Computed values

NiPdGe2 (nickel palladium germanide) in Pmn2_1, -3% equibiaxial strain in (001) / DFT-r2SCAN / mean atomic volume 14.4 Å³/atom
CdHg4S5 in R3m / DFT-PBE / mean atomic volume 27.1 Å³/atom